Simulation summary

RbNaTiF6 (F-43m) by r2SCANh -> calculated band gap 6.38 eV
InVP2I2 (P-6m2), +1% biaxial strain in the (0001) plane by MS2 -> density of states within about 0.2 eV of the Fermi level 0.400 states/eV per atom